Within DFT-r2SCAN, a freestanding sheet of niobium disulfide is found to have a lowest ω_opt(Γ) (< 0 if imaginary) of 213.8 cm^-1. Within DFT-PBEsol, chalcopyrite magnesium silicon arsenide (I-42d) is found to have a lowest ω_opt(Γ) (< 0 if imaginary) of 71.00 cm^-1. Sn₂SrPbO₆ (P4/mmm) was studied in DFT-r2SCAN, where its lowest ω_opt(Γ) (< 0 if imaginary) equals -82.58 cm^-1. silicon carbide (P6₃/mmc) (pressurized to 8 GPa) was studied in r2SCAN+rVV10, where its lowest ω_opt(Γ) (< 0 if imaginary) equals 27.13 cm^-1. Nb₂Ge₃C₅ (R3m) was studied in PET-OMAD-S (machine-learned potential), where its lowest ω_opt(Γ) (< 0 if imaginary) equals 65.23 cm^-1. ordered Si₀.₂₅Ge₀.₇₅ (P-4m2) (+1.2% (001) biaxial strain) was studied in Tersoff (force field), where its lowest ω_opt(Γ) (< 0 if imaginary) equals 165.9 cm^-1. Within DFT-PBE, CdZn2S3 (Imm2) (+1% biaxial strain in the (100) plane, other dimensions held) is found to have a lowest ω_opt(Γ) (< 0 if imaginary) of 66.62 cm^-1, a one-third of the trace of the high-frequency dielectric tensor of 6.085 and a static refractive index n(0) averaged over directions of 2.467. Within DFT-PBEsol, ZnCd₂S₂Se (Imm2) (-3.6% strain applied along the [010] axis) is found to have a lowest ω_opt(Γ) (< 0 if imaginary) of 50.23 cm^-1.